DFT results

crystal, symmetry, system, functional, remark, result
zincblende Si0.5Ge0.5, -, "Ni_{Si} defect, ordered-alloy cell, N↑ − N↓ equivalent to 1 μB with defect charge +1 and 2 μB with defect charge 0", HISS, the same atoms are lower as another defect; the spin is unsure; such values missed their lab check, "relaxation energy (charge +1, from the geometry of charge 0) 0.09 eV; Huang Rhys factor (charge +1, from the geometry of charge 0) 6.4; effective phonon energy (charge +1, along the +1/0 configuration coordinate) 14 meV; relaxation energy (charge 0, from the geometry of charge +1) 0.13 eV; Huang Rhys factor (charge 0, from the geometry of charge +1) 9.6; effective phonon energy (charge 0, along the +1/0 configuration coordinate) 13 meV"
m-hafnium oxide, -, "Mo_{i} defect, total spin moment of 1 μB in the -1 charge state and 0 μB in the -2 charge state", DFT-r2SCAN, such values missed their lab check, "relaxation energy (charge -1, from the geometry of charge -2) 0.86 eV; Huang Rhys factor (charge -1, from the geometry of charge -2) 35; effective phonon energy (charge -1, along the -1/-2 configuration coordinate) 18 meV; relaxation energy (charge -2, from the geometry of charge -1) 0.71 eV; Huang Rhys factor (charge -2, from the geometry of charge -1) 28; effective phonon energy (charge -2, along the -1/-2 configuration coordinate) 17 meV"
diamond cubic Si, Fd-3m, "interstitial Hf, net spin 3 μB at charge +1 and 2 μB at charge 0", DFT-r2SCAN, the spin is unsure; such values missed their lab check, "relaxation energy (charge +1, from the geometry of charge 0) 0.05 eV; Huang Rhys factor (charge +1, from the geometry of charge 0) 1.7; effective phonon energy (charge +1, along the +1/0 configuration coordinate) 28 meV; relaxation energy (charge 0, from the geometry of charge +1) 0.04 eV; Huang Rhys factor (charge 0, from the geometry of charge +1) 1.6; effective phonon energy (charge 0, along the +1/0 configuration coordinate) 27 meV"
α-alumina, R-3c, "Ir_{Al} defect, total spin moment of 2 μB in the -2 charge state and 1 μB in the -3 charge state", DFT-HSE06, one charge is never the lowest (negative U); the spin is unsure; from an extrapolated curve; such values missed their lab check, "relaxation energy (charge -3, from the geometry of charge -2) 3.19 eV"